CaLaNi2Pb2 in P-3m1 by DFT-r2SCAN => mass per unit volume 8.51 g/cm3, decomposition energy (negative if stable) 142 meV atom⁻¹, cohesive energy 3.86 eV/atom, DOS at EF 0.57 per eV per atom
CdAl4Sb4S in R3m by r²SCAN+rVV10 => mass per unit volume 4.33 g/cm3, decomposition energy (negative if stable) 17 meV atom⁻¹, cohesive energy 3.41 eV/atom
InGe2Bi in I-42d, compare: elements by DFT-PBEsol => V0 (PBEsol) 30.51 Å³/atom, E_f (PBEsol) 0.192 eV/atom
In2SbTe in P4/mmm, interstitial H (H(i)) by r²SCAN+rVV10 => binding energy for single-H insertion -0.65 eV, partial atomic volume of a single added H atom 11.0 Å^3, difference in total cell magnetic moment (with minus without one interstitial H atom) 0.00 μ_B